Calculated properties

crystal; symmetry; functional; remark; ΔE_f [eV atom⁻¹]; experimental value
GaCd2CuSe4; No. 8; PBE; -; -0.51; -
ordered Sn0.5Ge0.5O2; No. 30; r²SCAN; -; -1.82; -
ordered Hf0.5Ti0.5SnO4; No. 12; LAK; -; -2.83; -
NbMoSe2Te2; P-6m2; PBEsol; doubtful: it includes the strain energy of another functional's geometry; -0.53; -
Ga3Se2S; No. 8; PET-OMat-S+D3(BJ) (machine-learned potential); -; -0.61; -
titanium nitride (TiN); No. 194; PBEsol; doubtful: it includes the strain energy of another functional's geometry; -2.09; TiN (NaCl type, Fm-3m): formation enthalpy -336 kJ/mol (298 K)
Sn2Ag4Na; No. 166; PBE+D3(BJ); doubtful: it includes the strain energy of another functional's geometry; 0.01; -
ordered Zr0.5Ti0.5CoP; No. 115; PBEsol; -; -1.06; -
ordered HgS0.25Te0.5Se0.25; No. 25; r²SCAN; doubtful; -0.18; -
ordered Ta0.5Nb0.5P; No. 44; PET-OMat-S (machine-learned potential); -; -0.95; -
AlAuHf; No. 216; PBEsol; -; -0.54; -
TiCo2PdSi8; P4/mmm; MACE-MPA-0 (machine-learned potential); -; -0.34; -